DFT results

r2SCAN on HSE06 geometries run on α-aluminium oxide in R-3c, Au on the Al site (Au_Al), charge 0, spin 1, about C3 symmetry, nucleus: O with 4 Al at 1.85 to 1.97 Å, 4.75 Å from the atom with the most spin, mean of 3 alike finished: quadrupole coupling eQVzz/h of ¹⁷O = 2.47 MHz, net spin on the atom (in its Voronoi cell) = 0.011 electrons
DFT-HSE06 run on monoclinic hafnium dioxide in P21/c, Y–In complex (Y_Hf–In_Hf), charge -1, spin 1/2, about C1 symmetry, nucleus: O with 2 Hf at 2.14 to 2.18 Å, 1 In at 2.19 Å and 1 Y at 2.32 Å, 2.47 Å from the atom with the most spin (remark: this charge is never the stable one; the sign means little, as η is near 1) finished: quadrupole coupling eQVzz/h of ¹⁷O = -1.81 MHz, field-gradient asymmetry η = 0.92
r2SCAN on HSE06 geometries run on monoclinic zirconium oxide, Nb–Hf complex (Nb_Zr–Hf_Zr), charge -1, spin 1, about C1 symmetry, nucleus: O with 2 Zr at 2.01 to 2.09 Å and 1 Nb at 2.14 Å, 2.14 Å from the atom with the most spin finished: quadrupole coupling eQVzz/h of ¹⁷O = -1.34 MHz, net spin on the atom (in its Voronoi cell) = 0.068 electrons
DFT-HSE06 run on HfSiO4 in I41/amd, Cu on Hf's site, charge +1, spin 2, about C1 symmetry, nucleus: O with 1 Si at 1.63 Å, 1 Cu at 1.97 Å and 1 Hf at 2.28 Å, 1.97 Å from the atom with the most spin (remark: a lower, rearranged state exists; the sign means little, as η is near 1) finished: quadrupole coupling eQVzz/h of ¹⁷O = 4.80 MHz, field-gradient asymmetry η = 0.90